Simulation summary

Within r2SCAN+rVV10, a gain peak (mostly the O-H stretch of weakly hydrogen-bonded OH bonded to Si; the highest in wavenumber of 3 such) in the infrared difference spectrum (after less before, reacting groups only, field normal to the surface, 20 cm-1 line width) of the step Zr-O-H* + HfCl4 → Zr-O-HfCl3* + HCl (earlier: ZrCl4 binds at O-H and loses Cl as HCl, then H2O replaces the grafted group's Cl with OH, releasing HCl (three times)) on (101) surface of α-cristobalite SiO2 with 4.9 Q³ silanols/nm² (1.6 nm² cell) (remark: not checked against measurements; the product may have lower forms) is found to have an infrared intensity per cell of a single line as high as the gain peak of 11 km/mol.